{"formula": "zircon-type hafnium orthosilicate", "case": "Re on the Hf site (ReHf)", "xc": "DD-RSH-CAM", "distance from the Re atom to its nearest neighbour, O (charge 0) [Å]": 2.02, "displacement of the Re atom from the lattice site (charge 0) [Å]": 0.36, "distance from the Re atom to its nearest neighbour, O (charge -1) [Å]": 2.10, "displacement of the Re atom from the lattice site (charge -1) [Å]": 0.00, "distance from the Re atom to its nearest neighbour, O (charge -2) [Å]": 2.12, "displacement of the Re atom from the lattice site (charge -2) [Å]": 0.60}